Calculated properties

Ga₄Sb₃P [P4̄3m], -4.5% uniaxial strain along [111] / HISS / volume 25.3 Å³ per atom